Simulation summary

Y8Ge5S in I-4 by r²SCAN+rVV10 -> density of states within about 0.4 eV of the Fermi energy 0.650 states/eV per atom